Computed values

SrPd2Sb2, (100) film, about 14 Å thick, with Pt for the outermost Pd; DFT (PBEsol); E_vac − EF: 4.07 eV
(101)-oriented Mn4V5Ti surface [P4/mmm, no. 123], 11.2-Å-thick slab; DFT (r2SCAN); E_vac − EF: 4.07 eV
HfZrBi [Pnma], (001) surface, 14.2 Å film; DFT (r2SCAN); E_vac − EF: 3.44 eV
InPd4Sb3, (010) film, about 11 Å thick (on the ordered crystal's own axes); HISS+SOC (remark: doubtful: the cells may differ in a second way, such as a distortion that only some of them made, so their differences needn't come from the stated change); E_vac − EF: 5.04 eV
(11-20)-oriented Al3Cu2Ta3 surface [P3m1, no. 156], 8.7-Å-thick slab; hybrid DFT (HSE06); E_vac − EF: 4.29 eV
(100)-oriented InAuPd3 surface [Cmcm, no. 63], 9.2-Å-thick slab; GAM; E_vac − EF: 4.59 eV
(001)-oriented Sn6Rh4Ba surface [I-42m, no. 121], 9.6-Å-thick slab; vdW-DF3-opt2; E_vac − EF: 4.41 eV
Nb2VC2 [C2/m], (001) surface, 22.1 Å film; r2SCAN+D3(BJ)-ATM+SOC; E_vac − EF: 3.21 eV